Simulation summary

When NaSrAg$_2$As$_2$ in #164 is calculated with r²SCAN, the r2SCAN resistivity of a square wire of width 8 nm at 300 K is 31.6 μΩ-cm. We ran r²SCAN on MoTc2Al in Fm-3m and found that its r2SCAN resistivity of a square wire of width 8 nm at 300 K is 27.4 μΩ-cm. We ran r²SCAN on Li$_2$MgAl in #216 and found that its r2SCAN resistivity of a square wire of width 8 nm at 300 K is 21.3 μΩ-cm. We ran r²SCAN on LiPd2CuH in P4/mmm and found that its r2SCAN resistivity of a square wire of width 8 nm at 300 K is 21.9 μΩ-cm.